First-principles data

zinc-blende AlAs [F-43m], C on As's site next to Si on Al's site, charge 0, C3v symmetry by RPBE at r²SCAN's lattice (remark: further local modes may be missing) => bond length r(C–Si) at the defect centre (64-site cell, one-point Brillouin-zone sampling) 1.917 Å